compound  system  method  remark  result
α-cristobalite SiO2 (101) with silanol number αOH = 4.9 nm⁻² (single silanols)  Hf atom (in a molecule with no bond to the surface; bonded to 4 N) of intact adsorbed Hf(NEtMe)4, coverage 0.61 × 10¹⁴ cm⁻²  r²SCAN+rVV10  at best metastable, as a reacted form is lower  minimum Hf–N bond length 2.01 angstrom; longest Hf–N bond length 2.15 angstrom; z − z(top heavy atom of the adsorbate-free surface) 3.1 angstrom
monoclinic HfO2(-111) hydroxylated to 2.3 bridged and 2.3 terminal OH groups/nm²  Hf atom (in C9H17HfN2; bonded to 2 N and 5 C, and to 2 O of the surface) of the adsorbed product of the step O-H* + HfCp(NMe2)3 → O-Hf(C5H5)(NMe2)2* + HNMe2, coverage 0.76 × 10¹⁴ cm⁻²  r²SCAN+rVV10  the product may have lower forms  minimum Hf–N bond length 2.21 angstrom; longest Hf–N bond length 2.24 angstrom; minimum Hf–C bond length 2.57 angstrom; longest Hf–C bond length 2.61 angstrom; shortest Hf–O_surf bond distance 1.94 angstrom; longest adsorbate–surface Hf–O bond 2.20 angstrom